First-principles data

AlN (wurtzite), Zn content 4.17% and Ta content 2.08% of cation sites, stress-free, one quasi-random Al45Zn2TaN48 cell
functional: DFT-LDA
static permittivity perpendicular to c (at fixed strain): 8.41
static permittivity along c (at fixed strain): 10.12

wurtzite Al0.67Sc0.33N doped with 8.33% Ga on the cation sites, stress-free, one quasi-random Al28Sc16Ga4N48 cell
functional: DFT (PBEsol)
static permittivity perpendicular to c (at fixed strain): 10.15
static permittivity along c (at fixed strain): 14.00

GaN (wurtzite), Li content 8.33% and Ta content 8.33% of cation sites, stress-free, one quasi-random Ga40Li4Ta4N48 cell
functional: r2SCAN+rVV10
remark: not checked against measurements
static permittivity perpendicular to c (at fixed strain): 10.71
static permittivity along c (at fixed strain): 14.93

GaN (wurtzite), Sr content 25% and Ge content 25% of cation sites, stress-free, one quasi-random Ga24Sr12Ge12N48 cell
functional: DFT-LDA
remark: not checked against measurements; the gap is narrow, which makes responses unsure
static permittivity perpendicular to c (at fixed strain): 12.91
static permittivity along c (at fixed strain): 14.22